First-principles data

Compound  Space group  Method  Remark  Energy of mixing ΔE_mix (reference states: AgTaO3 and AgNbO3, both in space group Pm-3m) [meV atom⁻¹]
Nb3TaAg4O12  Im-3m  r²SCAN  doubtful: the cell and its end members may not have kept one structure  0.242